r2SCAN+D3(BJ) predicts that C₈H₈Br₄ (P2₁/c, no. 14) (under 2 GPa) has a lowest ω_opt(Γ) (< 0 if imaginary) of 39.32 cm⁻¹.

rVV10 gives Hf₂Zr₂Se₇Te (Cm, no. 8) a mean density of states in a window of roughly ±0.4 eV centred on E_F of 0.181 states/eV per atom.

In experiments on ZrI2 (α (β-MoTe2 type), P21/m), the band gap is 0.1 eV (approximate, electrical). MN12-SX gives ZrI₂ (R3m, no. 160) a theoretical energy band gap of 0.8 eV.

r2SCAN meta-GGA predicts that VWO₅ (Cm, no. 8) has a largest local spin magnetic moment μ_spin of 0.931 μ_B.